Simulation summary

the CoCu2 (1 1 1) surface [Fm-3m] (thickness t = 15.6 Å) was studied in PBEsol, where its calculated VBM–CBM gap equals 0.00 eV.